Computed values

Crystal & Symmetry & Case & Theory & Theoretical electronic gap between occupied and empty levels [eV] \\
\hline
BaAgBi & P63/mmc, #194 & substitutional lanthanum impurity at the barium site, 1 in 8 & HSE06 hybrid DFT & 0.000 \\
ordered PbSe0.375Te0.625 & P2/m, #10 & substitutional antimony impurity at the tellurium site (site 1 of 3), 1 in 10 & GGA-PBEsol & 0.000 \\